Simulation summary

According to harmonic transition-state theory on optB88-vdW//rev-vdW-DF2, the reaction Ir(hfac)(CO)2* → Ir(CF3C(O)CC(CF3)O)(CO)2* + H* on Ir(211) precovered with 7.7 O per nm² (1.82 nm² cell, hfac: hexafluoroacetylacetonate) (remark: the same calculation in rev-vdW-DF2 missed its lab check on clean surfaces' barriers; the barrier may be far too high, as the path may not begin at the reactant's lowest pose; may be too fast, as any rise to the separated fragments isn't counted) has a log10 of the forward rate constant in s⁻¹ (200 °C) of -17.6, a log10 of the forward rate constant in s⁻¹ (300 °C) of -12.4, a log10 of the forward rate constant in s⁻¹ (400 °C) of -8.7 and a log10 of the reaction probability per collision from the gas (300 °C, if the layer doesn't block it) of -17.3.

At the DFT-r2SCAN level, the bound Br–vacancy pair, with the vacancy on the Si site, in titanium monosilicide in Pnma (Br coordinated by 5 Ti and 2 Si, vacancy formation energy included, Br from HBr releasing H₂, removed Si referenced to elemental Si) (remark: not checked against measurements) shows a solution energy (without zero-point energy) of 3.47 eV and a solution energy (with zero-point energy) of 3.48 eV.

At the DFT-r2SCAN level, a Ga atom (bonded to 4 O; 3.58 Å from the defect) at an O vacancy (charge +2; the missing O was bonded to 2 Ga; nearest metals Ga at 2.5 Å, Ga at 2.9 Å, Ga at 3.2 Å, Ga at 3.4 Å and Ga at 3.6 Å) in Ga₂O₃ in the amorphous phase (remark: not checked against measurements; a learned potential made the glass; includes a lasting rearrangement of the glass; without the cell's charged background, about 0.2 eV higher per unit of positive charge; with the core hole its sign may differ) shows an initial-state Ga 1s binding-energy shift (relative to its element's mean in the defect-free film) of 0.53 eV and an initial-state Ga 1s binding-energy shift (relative to the same atom without the defect) of 0.03 eV.

At the r²SCAN+rVV10 level, a Si dangling bond (backed by three Si) near the interface of HfO2 on Si(001) (0.7 Å into the Si from interface 2, the lower (001) face of Si against HfO2, total charge 0, reaction: among the atoms of Si-H + HCl, a step that breaks Si-H, O-H and Hf-Cl and forms Si-Cl, Hf-Cl, Hf-H and H-H) (remark: one path at one site in one model; not checked against measurements) shows a reaction energy (final less initial state) of -0.14 eV.

At the HSE06 on r²SCAN geometries level, an O atom (bonded to 3 In; 2.76 Å from the defect) at interstitial H (charge -1; as H on metal; nearest metals Zn at 1.7 Å, In at 2.1 Å, In at 3.0 Å, Zn at 3.3 Å and In at 3.9 Å) in non-crystalline In-Zn oxide of metal composition In:Zn = 2:1 (remark: such values missed their lab check; a learned potential made the glass; usually not the lowest form at this charge) shows a quadrupole coupling C_Q of ¹⁷O of 5.40 MHz.

According to r²SCAN+rVV10, the reaction Al(CH3COO)* + 2 F* → Al vacancy + AlF2(CH3COO)(g) at a top Al atom (originally bonded to 6 F) on α-AlF3(01-12) at its sixfold site (1.92 nm² cell) (remark: not checked against measurements) has a desorption energy of the etch product of 6.52 eV.

At the RPBE//r²SCAN+rVV10 level, the reaction H(surface) + HCl(g) → Cl(surface) + H2(g) on 4H-SiC(000-1), with one H on each top C atom, after replacing 9.2 H per nm² by Cl (0.98 nm² cell) (remark: r2SCAN+rVV10 missed its lab check on metals; a rebuilt layer, which a real surface needn't reach; on the hexagonally stacked one of this polytype's two terraces) shows a mean reaction energy (from zero up to this coverage) of 1.32 eV and a mean reaction energy (from 6.1 per nm² up to this coverage) of 1.47 eV.

At the PBEsol on HSE06 geometries level, an In-for-Hf substitution complexed with a Sc-for-Hf substitution in monoclinic hafnium oxide (charge -1, spin 1/2, about C1 symmetry, nucleus: Hf with 7 O at 2.05 to 2.25 Å, 2.1 Å from the atom with the most spin) (remark: a lower, rearranged state exists; the isotropic part lacks core polarization) shows an isotropic ¹⁷⁷Hf hyperfine coupling a of -13.9 MHz and an axial ¹⁷⁷Hf hyperfine coupling b (A∥ = a + 2b) of -0.42 MHz.

According to CCSD(T)//ωB97X-D3(BJ), the gas-phase ion-pair formation e⁻ + PtCp(OH) → PtCp⁺ + OH⁻ + e⁻ (remark: not checked against measurements; a ground state's spin is unsure) has a thermochemical threshold energy at 0 K of 9.16 eV.

At the optB88-vdW//rev-vdW-DF2 level, the reaction MoCl4* + Si* → MoCl3* + SiCl* on Mo(321) precovered with 5.4 Si per nm² (1.11 nm² cell) (remark: the same calculation in rev-vdW-DF2 missed its lab check on clean surfaces' barriers) shows an energy of the transition state less that on the clean surface, both relative to the gas of 2.15 eV.

According to r²SCAN+rVV10, the reaction HCl(g) → Cl* + H* (dissociative adsorption) at two atoms of one trimer (bare As and bare As) on clean GaAs(111)B-2×2 (1.66 nm² cell) (remark: not checked against measurements) has an adsorption energy before reaction (negative if bound) of -0.33 eV, a reaction energy (from the separated reactants to the product) of 1.02 eV and a reaction energy (from the separated reactants to the product, at the best site found) of 1.02 eV.

At the harmonic transition-state theory on rev-vdW-DF2 level, the reaction SiHCl3* → SiHCl2* + Cl* on Si-terminated MnP-type RhSi(011) (axes b < a < c) precovered with 3.8 PF3 per nm² (1.58 nm² cell) (remark: this method missed its lab check on clean surfaces' barriers; may be too fast, as any rise to the separated fragments isn't counted) shows a log10 of the forward rate constant in s⁻¹ (200 °C) of -2.4, a log10 of the forward rate constant in s⁻¹ (300 °C) of 0.1, a log10 of the forward rate constant in s⁻¹ (400 °C) of 1.9 and a log10 of the reaction probability per collision from the gas (300 °C, if the layer doesn't block it) of -12.9.

According to optB88-vdW//rev-vdW-DF2, the surface reaction Mo(CH₃NCH₂)* ⟶ Mo* + CH₃NCH₂* over Si-terminated Mo₃Si (110) bearing 17.7 Si per nm² of precoverage (A = 1.35 nm²) (remark: the same calculation in rev-vdW-DF2 missed its lab check on clean surfaces' barriers; the surface itself rearranges; the barrier may be too high, as the path starts above the reactants' lowest state; the search may have missed a lower arrangement of the layer; only an estimate, as no saddle converged) has an activation barrier from the adsorbed reactant of 1.63 eV.

At the ωB97M-V with measured sublimation enthalpies and rev-vdW-DF2's formation energy of the solid level, the reaction TiCpCl3(g) + 7/2 SiH4(g) → TiSi2(s) + CpH(g) + 3/2 SiCl2(g) + 13/2 H2(g) (remark: this method missed its lab check) shows a reaction enthalpy at 298 K of 1.73 eV.

At the DFT-r2SCAN level, an O atom (bonded to 2 In and 2 Ga; 3.21 Å from the defect) at an O vacancy holding one H (charge +1; as H on metal; the missing O was bonded to 3 Ga; nearest metals Ga at 1.7 Å, Ga at 1.9 Å, Ga at 2.2 Å, In at 3.2 Å and Ga at 3.7 Å) in amorphous In-Ga oxide (In:Ga = 1:2) (remark: not checked against measurements; a learned potential made the glass; includes a lasting rearrangement of the glass; without the cell's charged background, about 0.2 eV higher per unit of positive charge; with the core hole its sign may differ) shows an initial-state O 1s binding-energy shift (relative to its element's mean in the defect-free film) of 0.80 eV and an initial-state O 1s binding-energy shift (relative to the same atom without the defect) of -0.10 eV.

According to harmonic transition-state theory on RPBE//rev-vdW-DF2, Rh(CH₃)(PF₃)₂* + H* -> Rh(PF₃)₂* + CH₄* on Rh (100) (remark: a ligand is bound by another atom than usual; the barrier may be far too high, as the path may not begin at the reactant's lowest pose) has a log10 of the backward rate constant in s⁻¹ (300 °C, per site at unit coverages) of 5.7.